Q: What does r²SCAN on HSE06 geometries give for a defect pair of a Hf vacancy and a S-on-O substitution in monoclinic HfO2 (P2_1/c, no. 14) (charge -1, spin 1/2, on the O site with 3 Hf at a mean 2.08 Å, about C1 symmetry, nucleus: Hf with 7 O at 1.98 to 2.24 Å, 3.82 Å from the atom with the most spin) (remark: this charge is never the stable one)?
A: The spin-up minus spin-down electron count in the atom's Voronoi cell is 0.010 electrons.